{"compound": "Al2SiS", "space_group": "I-42d", "system": "(110) surface, 11.7 Å film", "method": "r2SCAN+D4", "surface energy σ [J/m²]": 0.9}
{"compound": "Sc2FeCo3", "space_group": "P63/mmc", "system": "(10-10) surface, 4.2 Å film", "method": "DFT-r2SCAN", "surface energy σ [J/m²]": 2.0}
{"compound": "Cu₃Al(0001) surface", "space_group": "P6₃/mmc", "system": "8.4 Å slab", "method": "vdW-DF-C09", "surface energy σ [J/m²]": 1.9}
{"compound": "La₄InTe₃(100) surface", "space_group": "I4/mmm", "system": "16.0 Å slab", "method": "r2SCAN+SOC", "remark": "doubtful: it includes the strain energy of another functional's geometry", "surface energy σ [J/m²]": 0.5}
{"compound": "Ca₂YAg(110) surface", "space_group": "P4mm", "system": "10.3 Å slab", "method": "DFT-HSE06", "remark": "doubtful: it includes the strain energy of another functional's geometry", "surface energy σ [J/m²]": 0.6}
{"compound": "Ti₃Cu₄Si₂(10-10) surface", "space_group": "P-62m", "system": "5.2 Å slab", "method": "AM05", "remark": "doubtful: it includes the strain energy of another functional's geometry", "surface energy σ [J/m²]": 2.7}
{"compound": "MgLaPt₄Al₂(11-20) surface", "space_group": "R-3m", "system": "10.7 Å slab", "method": "DFT-r2SCAN", "surface energy σ [J/m²]": 1.4}
{"compound": "K2CdGeSe4", "space_group": "I-42m", "system": "(001) surface, 10.2 Å film", "method": "DFT-HSE06", "surface energy σ [J/m²]": 0.7}
{"compound": "PbSn₂S₂Se(001) surface", "space_group": "Cmc2₁", "system": "8.8 Å slab", "method": "DFT-PBEsol", "surface energy σ [J/m²]": 0.2}
{"compound": "GdCuGe(11-20) surface", "space_group": "P6₃/mmc", "system": "4.2 Å slab", "method": "DFT-PBEsol", "surface energy σ [J/m²]": 1.5}
{"compound": "Au₅In₂Sb₂(11-20) surface", "space_group": "P-3m1", "system": "8.2 Å slab", "method": "DFT-HSE06", "remark": "doubtful: it includes the strain energy of another functional's geometry", "surface energy σ [J/m²]": 0.4}
{"compound": "Au₅Al(10-10) surface", "space_group": "P-62m", "system": "17.2 Å slab", "method": "HSE12s", "remark": "doubtful: it includes the strain energy of another functional's geometry", "surface energy σ [J/m²]": 1.0}
{"compound": "Co₃Pt₃Ni₂(100) surface", "space_group": "Immm", "system": "3.6 Å slab", "method": "PET-OMat-S (machine-learned potential)", "surface energy σ [J/m²]": 2.1}
{"compound": "Ti₄MoCo₃(110) surface", "space_group": "P4/mmm", "system": "10.7 Å slab", "method": "PET-OMat-S (machine-learned potential)", "surface energy σ [J/m²]": 1.9}
{"compound": "K₅AuCl₄(010) surface", "space_group": "C2/m", "system": "6.7 Å slab", "method": "DFT-r2SCAN", "surface energy σ [J/m²]": 0.3}
{"compound": "ThCr2Si2-type TbFe₂Ge₂(100) surface", "space_group": "I4/mmm", "system": "5.9 Å slab", "method": "PET-OMat-S (machine-learned potential)", "surface energy σ [J/m²]": 1.6}
{"compound": "V5Sn", "space_group": "Cmmm", "system": "(100) surface, 6.5 Å film", "method": "PET-OMAD-S (machine-learned potential)", "surface energy σ [J/m²]": 2.2}
{"compound": "CaAg₄ZnGa₂(10-10) surface", "space_group": "R-3m", "system": "3.9 Å slab", "method": "DFT-PBEsol", "surface energy σ [J/m²]": 1.0}
{"compound": "ScHfZr₂(001) surface", "space_group": "Pnma", "system": "6.4 Å slab", "method": "PET-OMAD-S (machine-learned potential)", "surface energy σ [J/m²]": 1.8}
{"compound": "ScCoNiGe₂(100) surface", "space_group": "I-4m2", "system": "3.8 Å slab", "method": "PET-OMat-S (machine-learned potential)", "surface energy σ [J/m²]": 1.3}
{"compound": "Y₃RhGa₃Sn₂(10-10) surface", "space_group": "P-62m", "system": "12.4 Å slab", "method": "r2SCAN+SOC", "remark": "doubtful: it includes the strain energy of another functional's geometry", "surface energy σ [J/m²]": 0.9}
{"compound": "Mg₃Sc₄Cu(110) surface", "space_group": "P4/mmm", "system": "4.6 Å slab", "method": "DFT-PBEsol", "surface energy σ [J/m²]": 1.1}
{"compound": "MgSiO₃ post-perovskite(110) surface", "space_group": "Cmcm", "system": "7.7 Å slab", "method": "DFT-HSE06", "surface energy σ [J/m²]": 1.7}
{"compound": "IrAsTe(001) surface", "space_group": "P2₁/c", "system": "15.5 Å slab", "method": "DFT-PBEsol", "surface energy σ [J/m²]": 1.0}